Simulation summary

* GeSiO4 (space group Cmmm), (100) surface, 6.1 Å film: r2SCAN meta-GGA computed smallest direct gap 4.037 eV